Simulation summary

Compound, Symmetry, System, measured, Functional, Remark, Electron effective mass [electron masses]
orthorhombic MgCo2O4, Pmmn, -, -, r2SCAN+rVV10, -, 1.13
rhombohedral Ag3BO3, R-3c, -, -, DFT-PBE, -, 0.58
trigonal Ba3Si6N4O9, P3, "+3% biaxial strain parallel to (0001), zero out-of-plane strain", -, DFT-PBEsol, -, 0.41
hexagonal GeSnO4, P63, -, -, SCAN, -, 0.44
trigonal HgZnSeTe, P3m1, -, -, mBJ, -, 0.09
trigonal Ga3PAs2, P3m1, -, -, DFT-r2SCAN, -, 0.07
tetragonal K2La2Sn3O10, I4/mmm, -, -, DFT-PBE, -, 0.32
InGa2Sb2As, P3m1, at 6 GPa, -, DFT-r2SCAN, -, 0.06
monoclinic BaZr2O5, C2/m, -, -, LDA+U, -, 1.16
natroxalate (NaCO2), -, -1% uniaxial strain parallel to [010], -, WC, -, 3.36
orthorhombic Li4SiO4, Cmcm, -, -, DFT-PBEsol, -, 0.61
rhombohedral Bi2FeAlO6, R3, -, -, DFT (LDA), -, 4.23
CuAlTe2, -, "sheet, +1.5% uniaxial strain in its plane, at right angles to a shortest lattice vector", -, optB88-vdW, -, 0.20
tetragonal Rb2SnBrClI4, I4mm, in the Cs2SnBrClI4 lattice, -, DFT-PBE, -, 0.60
cubic CdZnAl4O8, F-43m, P = 20 GPa, -, DFT-r2SCAN, -, 0.38
orthorhombic ZrSiO4, P21212, -, -, MS2, -, 0.99
hexagonal Ba3BPO7, P63mc, -, -, TPSS, -, 0.60
SnGeS2, Cc, -, -, DFT-PBEsol, doubtful, 0.24
rhombohedral In2GaAlS6, R3, -, -, PBE+D3(BJ), -, 0.10
hexagonal BeLa2Sb2Te, P-6m2, P = 3 GPa, -, DFT-r2SCAN, -, 0.52
orthorhombic LaYAl2O6, Imm2, -, -, WC, -, 0.77
Sn5S9Se, -, "sheet, +1% biaxial strain in its plane", -, DFT-PBEsol, doubtful, 0.36
rhombohedral SnSi7C8, R3m, [0001]–[1-100] shear strain: +2.4%, -, revTPSS, doubtful, 0.48
Sr3Sb4, Fdd2, -, -, r2SCAN+rVV10, -, 0.25
hexagonal W3MoSe8, P-6m2, -, -, r2SCAN+rVV10, -, 0.55
trigonal Hf2GeO6, P-3m1, -, -, DFT-PBE, -, 0.89
rhombohedral NaSbF4, R-3m, -, -, r2SCAN+D3(BJ), doubtful, 1.42
tetragonal Cs3TaO8, I-42m, "+3% biaxial strain parallel to (110), zero out-of-plane strain", -, DFT-r2SCAN, -, 1.12
Te-I, -, biaxially strained by -0.75% in the (10-10) plane, unstrained Te (P3121): electron mass = 0.08 m_e, DFT-PBE, doubtful: the gap is so narrow that the bands may be inverted, 0.06
cubic Sc2Ti2O7, Fd-3m, -, -, DFT-PBEsol, -, 1.08
TaPO5, C2/c, on the lattice of VPO5, -, DFT-PBEsol, -, 0.87
rhombohedral BaAl2ZrO6, R32, -, -, DFT-PBE, -, 0.86